Calculated properties

[DFT-PBEsol] MoP (P-6m2), (11-20) surface, 6.4 Å film: mean distance to the nearest neighbour = 2.394 Å, distance between the film's outermost nuclei = 5.054 Å, shortest distance between two atoms = 2.360 Å
[DFT-PBEsol] (11-20) Zr2CN surface (#166), 6.5 Å slab: mean distance to the nearest neighbour = 2.155 Å, distance between the film's outermost nuclei = 4.777 Å, shortest distance between two atoms = 2.134 Å
[PBE+D3] ordered In0.5Ga0.5P0.25As0.75 (#160), neutral Ga(In) (next to 3 As and 1 P), pure-element reservoirs, 32-atom supercell (remark: doubtful: it includes the strain energy of another functional's geometry): formation energy = -0.30 eV
[HSE06@PBE] (11-20) CdPbSTe surface (#160), 6.3 Å slab: electron affinity = 2.95 eV
[DFT-PBE] PtZnSn2 (P-3m1): formation energy = -0.32 eV per atom
[DFT-PBE] MoSeTe (P63mc), sheet, 2 layers: computed band gap = 0.73 eV
[vdW-DF-C09] In5GaTe3Se3 (Cm): hole mass (harmonic mean over directions) = 0.117 m_e
[MACE-MPA-0+D3(BJ) (machine-learned potential)] (11-20) ordered Sc0.5In0.5N surface (#156), 8.9 Å slab: surface energy = 1.68 J/m²
[DFT-PBE] PtPdCo2Si4 (#6): lattice constant a = 5.303 Å, lattice constant b = 3.417 Å, lattice constant c = 5.939 Å, density = 8.206 g/cm³, mean distance to the nearest neighbour = 2.326 Å, β of the conventional cell = 90.78 °
[DFT-r2SCAN] ordered TaMoAs0.5P1.5 (#8): density of states within about 0.4 eV of the Fermi level = 0.329 states/eV per atom
[DFT-PBE] (10-11) nickel subsulfide surface (#155), 4.1 Å slab: density of states within about 0.2 eV of the Fermi level = 0.750 states/eV per atom
[Stillinger-Weber (force field)] ordered Cd0.5Zn0.5S0.5Se0.5 (#160): volume = 23.6 Å³ per atom
[DFT-PBE] ScInAl2O6 (#146) (remark: doubtful: it includes the strain energy of another functional's geometry): energy of mixing from ScAlO3 and InAlO3 in the R3c structure = 5.474 meV/atom
[DFT-PBEsol] BC2N (#25), S(B), 1 in every 8 substituted: substitution energy = 9.93 eV
[PET-OMAD-S (machine-learned potential)] ordered PbTe0.5Se0.5 (#123): energy of mixing from PbTe and PbSe in the Fm-3m structure = 29.89 meV/atom
[DFT-r2SCAN] (1 0 0) RuCo2 surface (#12), 9.0 Å slab (remark: doubtful): work function = 4.41 eV
[PBEsol+D3(BJ)] In2SeS (R3m): hole mass (harmonic mean over directions) = 0.186 m_e
[GLLB-SC] Ge4S2SeTe (Pm), sheet, 2 layers: mean electron effective mass = 0.22 electron masses
[PET-MAD-S 1.6 (machine-learned potential)] Cs2AgF4 (I4/mmm), (001) surface, 22.2 Å film: surface energy = 0.14 J/m²
[DFT-r2SCAN] perovskite-type LaRh3B, O(B), doped with 25% oxygen (remark: doubtful): density of states within about 0.4 eV of the Fermi level = 0.662 states/eV per atom
[HSE03] (1 0 0) MgZnHgTe3 surface (#44), 11.2 Å slab: ionization potential = 5.56 eV
[PET-MAD-S 1.6+D3(BJ) (machine-learned potential)] hawleyite (cadmium sulfide), (1 1 0)-oriented surface, 16.8 Å slab: surface energy = 0.58 J/m²
[DFT-PBE] (0 1 0) MnCoP surface (#62), 5.2 Å slab: work function = 4.56 eV
[PET-MAD-S 1.6 (machine-learned potential)] Sb6SeTe8 (#8), neutral Se(Sb) (site 2 of 4), pure-element reservoirs, 30-atom supercell (remark: doubtful: it includes the strain energy of another functional's geometry): formation energy = 1.08 eV
[DFT-PBE] (10-11) 2H-germanium surface, 17.1 Å layer with hydrogen surface passivation: distance between the film's outermost nuclei other than H = 16.88 Å, shortest distance between two atoms other than H = 2.467 Å
[DFT-PBEsol] Ca6N2AsP (Pmn21): computed band gap = 1.00 eV
[DFT-PBE] (11-20) cadmium silicon arsenide surface (#160), 4.2 Å slab: ionization potential = 5.38 eV
[DFT-PBEsol] Ti3Pt2Pd3Si8 (#6), neutral Pt(Pd) (6-fold site), 32 atoms/cell: mean outward shift of the defect site's first shell of neighbours = -0.004 Å, largest shift of a host atom = 0.121 Å
[PBE0] Pb2SnTiO6 (R3m): computed widest gap near the Fermi level = 4.612 eV, computed gap between filled and empty levels = 4.612 eV
[DFT-PBEsol] In5Al2P7 (#8), Si(Al) (site 1 of 2), 1 in every 6 substituted: substitution energy = 1.72 eV
[r2SCAN+D3(BJ)] CaCdSn4Cu2O8 (#107): density = 6.314 g/cm³, mean distance to the nearest neighbour = 2.101 Å, lattice constant a = 5.448 Å, lattice constant c = 15.64 Å, mean distance from Ca to its 4 nearest neighbours = 2.265 Å, mean distance from Cd to its 4 nearest neighbours = 2.219 Å
[DFT-PBE] ordered Ga1.5Al0.5O3 (#146): lattice constant a = 5.001 Å, lattice constant c = 13.51 Å